Simulation summary

O substituting for N in Ga2NP [R3m] (1 in 7) was studied in PBEsol (remark: doubtful: the cells may differ in a second way, such as a distortion that only some of them made, so their differences needn't come from the stated change), where its mean distance from the doped site to its 4 nearest neighbours equals 2.307 Å.